ScHfSn in P4/nmm was studied in HISS, where its density of states within about 0.2 eV of the Fermi level equals 0.363 states/eV per atom.
Within mBEEF, Mo2TaTi(110) in P4mm, No. 99 (6.7 Å thick film) is found to have a density of states within about 0.2 eV of the Fermi level of 1.263 states/eV per atom.
Within DFT-HSE06, Mg3Ag3Zn2 in Immm is found to have a density of states within about 0.2 eV of the Fermi level of 0.191 states/eV per atom.
IrTi4Zr in C2/m, No. 12 was studied in rev-vdW-DF2, where its density of states within about 0.2 eV of the Fermi level equals 1.158 states/eV per atom.
The (001) surface of PtBiS in P213 (9.4 Å film) was studied in HSEsol+SOC, where its density of states within about 0.2 eV of the Fermi level equals 0.235 states/eV per atom.
Within r2SCAN+D3(BJ)-ATM, F6OsRb2(111) in Fm-3m, No. 225 (14.9 Å thick film) (remark: doubtful: the run may have ended in a false, metastable or unconverged electronic or spin state) is found to have a density of states within about 0.2 eV of the Fermi level of 0.420 states/eV per atom and a spin polarisation near the Fermi level of -100 %.
Pd4W in R-3m, No. 166 was studied in HSE12s, where its density of states within about 0.2 eV of the Fermi level equals 0.823 states/eV per atom.
The (100) surface of CaCo2Si2 in I4/mmm (5.8 Å film) was studied in DFT-r2SCAN, where its density of states within about 0.2 eV of the Fermi level equals 0.756 states/eV per atom.
Within optPBE-vdW, a (100) film of MoFePtNi (about 7 Å thick) is found to have a density of states within about 0.2 eV of the Fermi level of 1.058 states/eV per atom, a spin polarisation near the Fermi level of -16.80 % and a largest spin moment on one atom of 2.573 μB.
Within DFT-r2SCAN, the (11-20) surface of YCuSi in P63/mmc (6.1 Å film) is found to have a density of states within about 0.2 eV of the Fermi level of 0.769 states/eV per atom.
N2V3(0001) in R-3c, No. 167 (7.1 Å thick film) was studied in DFT-HSE06, where its density of states within about 0.2 eV of the Fermi level equals 0.500 states/eV per atom.
Within TASK, Ni3Si(100) in I4/mmm, No. 139 (3.5 Å thick film) is found to have a density of states within about 0.2 eV of the Fermi level of 0.796 states/eV per atom.
The (110) surface of Ta3W4Mo in P4/mmm (11.3 Å film) was studied in DFT-r2SCAN, where its density of states within about 0.2 eV of the Fermi level equals 0.647 states/eV per atom.
Within DFT-r2SCAN, a film with its surfaces parallel to the (010) planes of MgSc3Zn (film thickness ca. 10 Å, Miller indices {001} in the underlying tetragonal lattice, Y substitution at the outermost Sc positions) is found to have a density of states within about 0.2 eV of the Fermi level of 0.879 states/eV per atom.
Ir(311) (3.5 Å thick film) was studied in DFT-PBEsol, where its density of states within about 0.2 eV of the Fermi level equals 1.612 states/eV per atom.
A film with its surfaces parallel to the (10-10) planes of AlF6K2 (~10 Å thick, indexed on the ordered crystal's axes, outermost K replaced by Cs) was studied in DFT-PBEsol, where its density of states within about 0.2 eV of the Fermi level equals 1.530 states/eV per atom.
Within PBEsol+SOC, NiAs-type IrSn is found to have a density of states within about 0.2 eV of the Fermi level of 0.445 states/eV per atom and a mean Fermi velocity of 6.901 10⁵ m/s.
AuGeLaZn2 in I4mm, No. 107 was studied in PBEsol+D3, where its density of states within about 0.2 eV of the Fermi level equals 0.415 states/eV per atom.
Within AM05, AgBa2Cu(11-20) in R3m, No. 160 (4.6 Å thick film) is found to have a density of states within about 0.2 eV of the Fermi level of 0.421 states/eV per atom.
Within DFT-PBEsol, the (001) surface of TiV3 in Cmcm (6.3 Å film) is found to have a density of states within about 0.2 eV of the Fermi level of 1.504 states/eV per atom.
Within WC, Mo3Ti(010) in Cmmm, No. 65 (9.0 Å thick film) (remark: doubtful) is found to have a density of states within about 0.2 eV of the Fermi level of 1.147 states/eV per atom.
GeMnSc in I4/mmm, No. 139 was studied in DFT-HSE06 (remark: doubtful: the cells may be in different spin or electronic states, so their differences needn't come from the stated change), where its density of states within about 0.2 eV of the Fermi level equals 0.510 states/eV per atom, its spin polarisation near the Fermi level equals -18.94 % and its largest spin moment on one atom equals 3.618 μB.
Within DFT-HSE06, As2GaPd7 in I4/mmm, No. 139 is found to have a density of states within about 0.2 eV of the Fermi level of 0.258 states/eV per atom.
Within DFT-HSE06, HfSeTi2 in Cmcm, No. 63 is found to have a density of states within about 0.2 eV of the Fermi level of 0.378 states/eV per atom.
The (010) surface of Ti7Rh in Immm (11.2 Å film) was studied in DFT-r2SCAN, where its density of states within about 0.2 eV of the Fermi level equals 1.395 states/eV per atom.
A film with its surfaces parallel to the (001) planes of In2Mg5Sn2 (~12 Å thick, indexed on the ordered crystal's axes, outermost In replaced by Cd) was studied in DFT-HSE06 (remark: doubtful), where its density of states within about 0.2 eV of the Fermi level equals 0.268 states/eV per atom.
Within vdW-DF3-opt2, Ga2YZn2(100) in I4/mmm, No. 139 (10.1 Å thick film) (remark: doubtful) is found to have a density of states within about 0.2 eV of the Fermi level of 0.537 states/eV per atom.
Within DFT-HSE06, Au2Mg2Y(100) in I4/mmm, No. 139 (6.1 Å thick film) is found to have a density of states within about 0.2 eV of the Fermi level of 0.525 states/eV per atom.
AlGeSc(100) in P4/nmm, No. 129 (7.7 Å thick film) was studied in BEEF-vdW, where its density of states within about 0.2 eV of the Fermi level equals 0.636 states/eV per atom.
The (11-20) surface of La2PdAgGe2 in P-6m2 (6.6 Å film) was studied in WC, where its density of states within about 0.2 eV of the Fermi level equals 0.808 states/eV per atom.
AgPd4Sn(100) in C2/m, No. 12 (16.8 Å thick film) was studied in r2SCAN+D3(BJ), where its density of states within about 0.2 eV of the Fermi level equals 0.418 states/eV per atom.
Co2Ni2Ru(100) in C2/m, No. 12 (7.2 Å thick film) was studied in DFT-HSE06, where its density of states within about 0.2 eV of the Fermi level equals 0.289 states/eV per atom, its spin polarisation near the Fermi level equals -5.36 % and its largest spin moment on one atom equals 2.198 μB.